Simulation summary

According to r2SCAN+rVV10, Ba₃InZn (space group Cmcm) has a heat of formation of -0.31 eV atom⁻¹.

As measured, MnV2O6 (C2/m) has a formation enthalpy of -477.9 kcal/mol (powder, 298.15 K, from the elements, solution calorimetry). According to r2SCAN+U, monoclinic manganese metavanadate has a heat of formation of -2.33 eV atom⁻¹.